Calculated properties

ordered Ge0.25Si0.75 (P3m1, #156), -1.5% uniaxial deformation along [0001] by DFT (r2SCAN) -> volume 20 A^3/atom
NbTa2CN2 (P3m1, #156) by DFT (PBE) -> theoretical energy gap 0.0 eV